amorphous InGaZnO4 (quenching rate = 3 K/ps) with one O atom replaced by Cl, on O site, pre-defect bond distances to Zn/In/In = 1.99/2.03/2.05 Å by HSE (remark: a learned potential made the glass; not checked against measurements; one site in one model) -> energy change on filling the oxygen vacancy from ½Cl2 (charge 0 before and +1 after, Fermi level at the conduction band edge, negative if favourable) -1.43 eV, energy change on filling the oxygen vacancy from ½Cl2 (charge +2 before and +1 after, Fermi level at the conduction band edge, negative if favourable) -2.32 eV
SF4 on the Si(100)-(2×1):Cl surface, one Cl on every dimer atom, coverage 0.85 per nm², reacted: split into SF2 (unbound) and 2 × F (on Si), 2 S-F bonds opened by rev-vdW-DF2//r2SCAN+rVV10 (remark: not checked against measurements; other products may be lower) -> adsorption energy of the reacted state relative to the gas-phase molecule (negative if exothermic) -2.35 eV
Ge-Ge bond oxidation by aqueous H2O2 in wet etching of germanium (modeled as a GeH2(OH)-GeH3 cluster), 1 M etchant, +3 explicit H2O, multi-step oxidation by r2SCAN-D4/SMD//B3LYP-D4 (remark: this method missed its lab check; in ωB97M-V/SMD it lies below a neighboring minimum, so is no barrier from that side) -> Gibbs free energy of the first transition state (Ge-O bond formation and 2 H transfers) relative to the separated reactants at 25 °C 74.0 kJ/mol
reaction Cu(hfac)2* → Cu(CF3C(O)CC(CF3)O)(hfac)* + H* on Cu(111), hfac: hexafluoroacetylacetonate by optB88-vdW//rev-vdW-DF2 (remark: this method puts whole depositions too far uphill) -> ΔE_rxn (species adsorbed separately) 0.46 eV
reaction MoHCp(CO)3(g) + 5 H2O(g) → Mo(s) + 8 CO(g) + 8 H2(g) by ωB97M(2) with measured sublimation enthalpies (remark: the same calculation in ωB97M-V missed its lab check) -> ΔH_298K for the reaction 7.16 eV
bare α-Al2O3(0001), surface Al atom (bonded to 6 O; 0.7 Å below the adsorbate-free surface's top heavy atom) beside reacted HCOOH (split into CHO2 (on Al) and H (on O)), coverage 0.73 per nm² by r2SCAN+rVV10 (remark: other products may be lower) -> shortest Al–O bond length 1.72 Å, longest Al–O bond length 2.22 Å
amorphous HfO2 with 6.7 F per nm², reaction aniline → NHPh* + H* (by N-H scission), 1.19 nm² cell by optB88-vdW//r2SCAN+rVV10 (remark: r2SCAN+rVV10 missed its lab check on barriers; one patch of a glass that a learned potential made; the slab has a lower form) -> ΔE‡ relative to the separated reactants -0.24 eV
the reaction SiF2CH3* → CH3* + SiF2* on Ni-terminated δ-Ni2Si(100) (axes b < a < c) by r2SCAN+rVV10//rev-vdW-DF2 (remark: not checked against measurements) -> ΔE_rxn (species adsorbed separately) 0.30 eV
formation of the CF3⁺ fragment ion via e⁻ + Ge(CF3) → Ge + CF3⁺ + 2e⁻ in the gas phase by CCSD(T)//ωB97X-D3(BJ) (remark: not checked against measurements; an atom's spin-orbit lowering may be too small) -> thermochemical onset at 0 K 11.59 eV
gas-phase reaction Ru(acac)3 → Ru(acac)2 + acac, acac: acetylacetonato by ωB97M(2)//PBE0-D3(BJ) (remark: not checked against measurements) -> ΔH_diss(298 K) of the bond 340.5 kJ/mol
amorphous SiO2 surface at a coverage of 4.1 Si-CH3 groups per nm², C atom (in C3H6O; bonded to O and 2 C, and to C of the surface) of reacted acetone (turned into C4H9O (with CH3 from the slab, on Si)), at a coverage of 0.69/nm² by HSE06 ΔSCF on r2SCAN+rVV10 geometries (remark: its lab check passed, but had no case like this; one small patch, and a learned potential made the glass; other products may be lower) -> EB(C 1s) (adsorbate-free surface E_vac = 0, calibrated to one experimental line) 292.01 eV
the reaction SiH2N(C(CH3)(NCH3))(CH3)* → Me-amd* + SiH2* on Ru(10-11), Me-amd: N,N'-dimethylacetamidinate by harmonic transition-state theory on rev-vdW-DF2 (remark: this method missed its lab check on barriers) -> log10 of the forward rate coefficient in s⁻¹ at 200 °C 7.5, log10 of the forward rate coefficient in s⁻¹ at 300 °C 8.5, log10 of the forward rate coefficient in s⁻¹ at 400 °C 9.3, log10 of the reverse rate constant in s⁻¹ at 300 °C, per site at unit coverages 3.2
CoSi2, close-packed step with a triangular microfacet (type B) between (111) terraces, fluorite structure, unreconstructed, terrace ending in a whole Si-Co-Si layer, one layer high, from the vicinal (553) surface with terraces 14.1 Å wide, third lowest-energy edge termination in PBEsol at midway chemical potentials, whose least coordinated atom is Co with 4 neighbours, with 1 fewer Si atom per period than the crystal and its terraces would have, mean over the Co atoms with 7 neighbours within 2.76 Å by GGA-PBEsol -> displacement Δz from the ideal bulk site along the outward normal of the vicinal surface 0.04 Å, mean signed deviation of bond lengths from their bulk values -0.4 %, mean energy of the filled d states (EF set to zero) -2.17 eV
4H-SiC, H_i–H_i pair, 4H polytype, charge -1, spin 1/2, about C1 symmetry, nucleus: Si with 4 C at 1.88 to 1.89 Å, 3.95 Å from the atom with the most spin by HSE (remark: this charge is never the stable one; the isotropic part lacks core polarization) -> ²⁹Si isotropic hyperfine coupling constant -26.8 MHz, anisotropic part b of the silicon-29 hyperfine interaction (where A∥ = a + 2b) -3.53 MHz
monoclinic Hf0.5Zr0.5O2, space group P21/c, with Si substituted on 9.38% of the cation sublattice, zero pressure, one Zr15Hf14Si3O64 SQS by r2SCAN+rVV10 (remark: not checked against measurements; the monoclinic phase is strongly distorted) -> energy referenced to the polar Pca21 structure -46.6 meV per formula unit
bare TiN(100), tetrakis(dimethylamido)molybdenum adsorbed on a full inhibitor layer of bis(dimethylamino)dimethylsilane (bound by SiMe2(NMe2)2 → SiC4H12N* + C2H6N*; 1.1 per nm²), less one molecule per cell,, 1.78 nm² cell by optB88-vdW//r2SCAN+rVV10 (remark: not checked against measurements) -> adsorption energy for molecular (undissociated) adsorption, negative if favourable -2.91 eV
bare Au(111), ordered monolayer of the thiol C12H26S (R-SH → RS* + ½ H2, R = dodecyl), 3.92 molecules per nm², 2 per cell by optB88-vdW on rev-vdW-DF2 geometries (remark: this kind of calculation missed its lab check; without the metal adatoms that real thiolates bind; such changes were mostly too negative; noisy by about 0.05 eV; without the herringbone reconstruction) -> work function change upon coating -1.39 eV
8-formula-unit BaTiO3 perovskite supercell with 4 Hf substituted for Ti, one quasi-random cell, stress-free, space group Cc by r2SCAN+rVV10 (remark: not checked against measurements) -> average length of the bonds to barium 2.890 Å, shortest Ba–X bond (X = any bonded atom) 2.810 Å, effective number of nearest neighbors around Ba 11.9, maximum atomic displacement of Ba relative to its ideal position 0.09 Å, average length of the bonds to titanium 1.949 Å, shortest Ti–X bond (X = any bonded atom) 1.829 Å
free pair of neutral iron and yttrium atoms, lowest electronic state found, head-on collision, vs. center-of-mass energy by scalar-relativistic MP2 (remark: not checked against measurements) -> minimum internuclear distance at a collision energy of 100 eV 0.993 Å, minimum internuclear distance at a collision energy of 300 eV 0.796 Å
LaNi2Si (space group R-3m) by r2SCAN + Boltzmann transport with electron-phonon scattering (remark: this method missed its lab check on Hall coefficients for a constant mean free path; so anisotropic that a polycrystal's value can lie far from the mean) -> ordinary low-field Hall coefficient RH for B ∥ a at 295 K (negative for electrons) 2.47 ×10⁻¹⁰ m³/C, ordinary weak-field Hall coefficient at 295 K with the field along the c axis (negative for electron-like carriers) 2.73 ×10⁻¹⁰ m³/C, direction-averaged ordinary low-field Hall coefficient RH at 295 K (negative for electrons) 2.56 ×10⁻¹⁰ m³/C, phonon-limited Hall mobility at 295 K from direction-averaged transport coefficients 16 cm²/(V s)
H2* → 2 H* on Zn-precovered Ir(111) (15.5 Zn/nm²), lateral cell area: 1.03 nm² by RPBE//rev-vdW-DF2 (remark: only an estimate, as no saddle converged; the clean surface's value is doubtful; it binds differently on the clean surface) -> ETS(covered) − ETS(clean), both relative to the gas phase 1.55 eV
amorphous phase of In-Ga-Zn-O with 5:1:6 cation stoichiometry, O atom (bonded to 2 In and 2 Zn; 3.59 Å from the defect) at an O vacancy holding two H (charge 0; as two H on metals; the missing O was bonded to 2 In and 1 Ga; nearest metals Ga at 1.8 Å, In at 2.1 Å, Zn at 3.0 Å, In at 3.2 Å and Zn at 3.4 Å) by r²SCAN (remark: such values missed their lab check; a learned potential made the glass; includes a lasting rearrangement of the glass) -> NQCC C_Q for ¹⁷O -1.72 MHz, EFG asymmetry parameter η 0.88
gas-phase ion-pair formation e⁻ + LuMe → Lu⁺ + CH3⁻ + e⁻ by r2SCAN-D4//ωB97X-D3(BJ) (remark: not checked against measurements) -> thermochemical onset at 0 K 8.93 eV
electron-impact dissociative attachment of BH2Br gas forming BH2 and Br⁻ by r2SCAN-D4//ωB97X-D3(BJ) (remark: not checked against measurements) -> thermochemical onset at 0 K 1.17 eV
elementary step SiH2N(CH3)2* → SiHN(CH3)2* + H* at the Co/Si-terminated (100) surface of CoSi by r2SCAN+rVV10//rev-vdW-DF2 (remark: the same calculation in rev-vdW-DF2 missed its lab check; the slab's lower magnetic state isn't used) -> forward activation barrier from the adsorbed reactant 0.51 eV
initially bare GaN(10-10), after replacing 4.1 N per nm² by 3 Cl each, reaction N(surface) + 3 HCl(g) → 3 Cl(surface) + NH3(g), A = 0.99 nm² per surface cell by r2SCAN+rVV10 (remark: not checked against measurements; a rebuilt layer, which a real surface needn't reach) -> mean energy change of the reaction on going from zero to this coverage -3.72 eV, incremental reaction energy, averaged from 3.0 per nm² up to this coverage -3.24 eV
the aqueous cleavage of the B-O bond of B(OH)2-OB(OH)2 (a cluster model of B2O3) by water, 3 further explicit waters, in pure water, an alternative to the lowest path found, associative path by LC-ωPBE-D3(BJ)/SMD//B3LYP-D4 (remark: this method missed its lab check) -> maximum Gibbs energy rise from the reactants or any minimum to a later transition state at 25 °C 44.7 kJ/mol
β-Si3N4(0001) with 6.0 NH2 and 6.0 NH per nm², O atom (in C2F3O2, which has no bond to the surface; bonded to C; accepting an H bond from N; one of 2 alike) of reacted CF3COOH (split into C2F3O2 (with no bond to the surface) and H (on N)), coverage 0.67 per nm² by r2SCAN ΔSCF on r2SCAN+rVV10 geometries (remark: not checked against measurements; other products may be lower) -> O 1s XPS chemical shift referenced to the O atom bonded to C in the free CF3COOH molecule -4.27 eV, initial-state O 1s chemical shift referenced to C-bonded O in the free CF3COOH molecule -2.66 eV, screening contribution to the O 1s binding energy shift with respect to O bound to C in gaseous CF3COOH -1.61 eV
free pair of neutral cobalt and lanthanum atoms, lowest electronic state found, head-on collision, vs. center-of-mass energy by scalar-relativistic LDA (remark: not checked against measurements) -> minimum internuclear distance at a collision energy of 1000 eV 0.627 Å, minimum internuclear distance at a collision energy of 3000 eV 0.4512 Å
cubic C (space group No. 227), under (111)[11-2] shear, all other stress components relaxed by r²SCAN -> minimum C–C distance at maximum stress among atoms that are neighbors in the unstrained crystal 1.49 Å, max. C-C interatomic distance at max. stress (zero-strain neighbor list) 1.69 Å
decomposition of surface-bound CH2CCHC to surface-bound CHCCHC and hydrogen adatom on Ni(111) by RPBE//rev-vdW-DF2 (remark: not checked against measurements) -> ΔE_rxn (species adsorbed separately) -0.12 eV
gas-phase reaction Fe(C6H6)(chd) → Fe(chd) + C6H6, chd: 1,3-cyclohexadiene by PBE0-D3(BJ) -> smallest Fe-C interatomic distance to the leaving ligand in the reactant 2.048 Å, maximum Fe-C distance to the leaving ligand in the reactant 2.078 Å, total Wiberg-Mayer bond index to the leaving ligand 1.82, net Bader charge on the leaving group in the reactant -0.26 e, De (frozen fragment geometries) 237 kJ/mol